{"compound": "BaRh₂Zn₂", "space_group": "I4/mmm, #139", "system": "Sr_Ba, sublattice concentration 1/5", "method": "r²SCAN+SOC", "DOS within ~0.4 eV of EF [states/eV per atom]": 0.496}
{"compound": "B20 nickel monosilicide", "space_group": "P2₁3, #198", "system": "Pb_Ni, Pb doping level: 25%", "method": "LAK", "DOS within ~0.4 eV of EF [states/eV per atom]": 0.482}
{"compound": "Ti₄AgIn₃", "space_group": "I4/mmm, #139", "system": "neutral Vac_In (next to 4 In and 8 Ti), 32 atoms/cell", "method": "DFT (PBEsol)", "DOS within ~0.4 eV of EF [states/eV per atom]": 1.122}
{"compound": "Sc₃Pd₁₂In", "space_group": "P4/mmm, #123", "method": "HSE06 hybrid DFT", "DOS within ~0.4 eV of EF [states/eV per atom]": 0.414}
{"compound": "Zr₃Mo₃N₄", "space_group": "R32, #155", "system": "W_Zr, sublattice concentration 1/12", "method": "DFT (PBEsol)", "DOS within ~0.4 eV of EF [states/eV per atom]": 0.540}
{"compound": "La₄Ti₂Zn₂Bi₃AsO₄", "space_group": "Fmm2, #42", "method": "DFT (PBEsol)", "DOS within ~0.4 eV of EF [states/eV per atom]": 0.567}
{"compound": "A15 Ti3Ir", "space_group": "Pm-3n", "system": "Mg substituting for Ir, 12.5% Mg", "method": "HSE12s", "DOS within ~0.4 eV of EF [states/eV per atom]": 0.939}
{"compound": "Y₈C₃NSe₄", "space_group": "R-3m, #166", "method": "r2SCAN meta-GGA", "DOS within ~0.4 eV of EF [states/eV per atom]": 0.162}
{"compound": "YRhPtSi₂", "space_group": "I-4m2, #119", "method": "r²SCAN+SOC", "DOS within ~0.4 eV of EF [states/eV per atom]": 0.489}
{"compound": "SrRuFeGe2", "space_group": "I-4m2", "system": "neutral Ru vacancy, 25-atom cell", "method": "r2SCAN meta-GGA", "DOS within ~0.4 eV of EF [states/eV per atom]": 0.469, "spin polarization around the Fermi energy [%]": -18.80, "net spin magnetization integrated over the cell [Bohr magnetons]": 11.93, "highest spin magnetic moment among all atomic sites [Bohr magnetons]": 2.612}
{"compound": "Ti₄Ni₇Ge₆", "space_group": "Im-3m, #229", "system": "Zn_Ni (6-fold site), sublattice concentration 1/14", "method": "r2SCAN meta-GGA", "DOS within ~0.4 eV of EF [states/eV per atom]": 0.842}
{"compound": "Pt2Al", "space_group": "Pnma", "method": "N12", "DOS within ~0.4 eV of EF [states/eV per atom]": 0.357}
{"compound": "SrMgTiPt₂", "space_group": "I-4m2, #119", "system": "Cd_Mg, sublattice concentration 1/5", "method": "OFR2", "DOS within ~0.4 eV of EF [states/eV per atom]": 0.881}
{"compound": "NbSnS₂Se₂", "space_group": "P-3m1, #164", "system": "Bi_Sn, sublattice concentration 1/4", "method": "r²SCAN+D3(BJ)", "DOS within ~0.4 eV of EF [states/eV per atom]": 0.372}
{"compound": "Nb3Rh", "space_group": "Pm-3n", "system": "As substituting for Rh, 1 in 8", "method": "HSEsol", "DOS within ~0.4 eV of EF [states/eV per atom]": 0.549}
{"compound": "Ca2Zn7In", "space_group": "C222", "system": "Cd substituting for Zn (site 3 of 5), 1 in 21", "method": "r²SCAN+D3(BJ)", "DOS within ~0.4 eV of EF [states/eV per atom]": 0.395}
{"compound": "Gd₆BiO₁₂", "space_group": "R-3, #148", "system": "neutral Vac_O (next to 1 Bi), 38 atoms/cell", "method": "DFT (PBEsol)", "DOS within ~0.4 eV of EF [states/eV per atom]": 0.035, "spin polarization around the Fermi energy [%]": 70.96, "net spin magnetization integrated over the cell [Bohr magnetons]": 84, "highest spin magnetic moment among all atomic sites [Bohr magnetons]": 6.854}
{"compound": "rhombohedral nickel carbide", "system": "Br_C, sublattice concentration 1/8", "method": "N12", "DOS within ~0.4 eV of EF [states/eV per atom]": 0.597}
{"compound": "Ta₅Ti₃C₈", "space_group": "C222, #21", "system": "neutral Vac_Ti (site 2 of 2), 32 atoms/cell", "method": "OFR2", "DOS within ~0.4 eV of EF [states/eV per atom]": 0.255}
{"compound": "B2 RuAl", "space_group": "Pm-3m", "system": "In substituting for Ru, 1 in 16", "method": "DFT (PBEsol)", "DOS within ~0.4 eV of EF [states/eV per atom]": 0.671}
{"compound": "YMnB4", "space_group": "Pbam", "system": "Ni substituting for Mn, 1 in 8", "method": "HSE06 hybrid DFT", "remark": "doubtful: the cells may be in different spin or electronic states, so their differences needn't come from the stated change", "DOS within ~0.4 eV of EF [states/eV per atom]": 0.122, "spin polarization around the Fermi energy [%]": 44.66, "net spin magnetization integrated over the cell [Bohr magnetons]": 10.8, "highest spin magnetic moment among all atomic sites [Bohr magnetons]": 2.861}
{"compound": "Ba₂VS₄", "space_group": "P2₁/m, #11", "system": "neutral Va_Ba (11-fold site), 28 atoms/cell", "method": "r2SCAN meta-GGA", "DOS within ~0.4 eV of EF [states/eV per atom]": 0.305, "spin polarization around the Fermi energy [%]": 72.18, "net spin magnetization integrated over the cell [Bohr magnetons]": 2, "highest spin magnetic moment among all atomic sites [Bohr magnetons]": 0.846}
{"compound": "HfPdNiAl", "space_group": "P6₃mc, #186", "system": "Au_Ni, sublattice concentration 1/8", "method": "HISS", "DOS within ~0.4 eV of EF [states/eV per atom]": 0.353}
{"compound": "A15 Mo₃Ge", "space_group": "Pm-3n, #223", "system": "Sb_Mo, sublattice concentration 1/24", "method": "r2SCAN meta-GGA", "DOS within ~0.4 eV of EF [states/eV per atom]": 0.521}
{"compound": "ScMnGe", "space_group": "P31m", "system": "neutral Sc vacancy, 27-atom cell", "method": "r2SCAN meta-GGA", "DOS within ~0.4 eV of EF [states/eV per atom]": 0.678, "spin polarization around the Fermi energy [%]": -28.81, "net spin magnetization integrated over the cell [Bohr magnetons]": 32.95, "highest spin magnetic moment among all atomic sites [Bohr magnetons]": 3.924}
{"compound": "AuAg₅Zn₆", "space_group": "Cmmm, #65", "system": "Al_Zn (next to 6 Ag and 2 Au), sublattice concentration 1/18", "method": "HSE06 hybrid DFT", "DOS within ~0.4 eV of EF [states/eV per atom]": 0.213}
{"compound": "SrNi₂Al₉", "space_group": "P6/mmm, #191", "system": "Pd_Ni, sublattice concentration 1/12", "method": "r2SCAN meta-GGA", "DOS within ~0.4 eV of EF [states/eV per atom]": 0.325}
{"compound": "SrMg₂PtIn", "space_group": "I4mm, #107", "system": "Hg_In, sublattice concentration 1/5", "method": "HSE06 hybrid DFT", "DOS within ~0.4 eV of EF [states/eV per atom]": 0.444}
{"compound": "CaLaCo₄", "space_group": "F-43m, #216", "system": "Sr_Ca, sublattice concentration 1/4", "method": "HSE06 hybrid DFT", "remark": "doubtful: the cells may be in different spin or electronic states, so their differences needn't come from the stated change", "DOS within ~0.4 eV of EF [states/eV per atom]": 0.493, "spin polarization around the Fermi energy [%]": -2.82, "net spin magnetization integrated over the cell [Bohr magnetons]": 23.55, "highest spin magnetic moment among all atomic sites [Bohr magnetons]": 1.879}
{"compound": "beta-dichromium nitride", "space_group": "P-31m, #162", "system": "As_N (site 1 of 2), As doping level: 16.7%", "method": "r2SCAN meta-GGA", "DOS within ~0.4 eV of EF [states/eV per atom]": 0.916}
{"compound": "MgRhPdZn", "space_group": "F-43m, #216", "system": "Cd_Mg, sublattice concentration 1/8", "method": "DFT-LDA", "DOS within ~0.4 eV of EF [states/eV per atom]": 0.288}
{"compound": "Fe₁₅PdB₈", "space_group": "Imm2, #44", "method": "DFT (PBEsol)", "DOS within ~0.4 eV of EF [states/eV per atom]": 0.813, "spin polarization around the Fermi energy [%]": -11.57, "highest spin magnetic moment among all atomic sites [Bohr magnetons]": 1.926}